Simulation summary

| Compound | Symmetry | Case | Method | Remark | Result |
|---|---|---|---|---|---|
| HfZrO4 | Pc | C on O's site next to Ti on Hf's site, polar orthorhombic phase, Hf and Zr in alternate (001) planes, charge -2, on the O site with 2 Hf at 2.12 to 2.24 Å and 2 Zr at 2.15 to 2.26 Å, atom: C with 1 Ti at 1.88 Å, 2 Zr at 2.16 to 2.21 Å and 1 Hf at 2.21 Å, part of the defect | PBEsol ΔSCF on r2SCAN geometries | such values missed their lab check | C 1s XPS chemical shift vs. C on the O site (q = -2) 0.48 eV |
| GaAs | F-43m | ordered alloy with Sb on 1 of 8 As sites, neutral Ga8As7Sb cell of symmetry F-43m, in shear on (111) along [11-2], other stresses relaxed | HSE06 on r2SCAN geometries | not checked against measurements; a rough estimate, from a coarse k-mesh; earlier instabilities weren't tested | ideal shear strength (estimated at the r2SCAN peak strain) 5.88 GPa |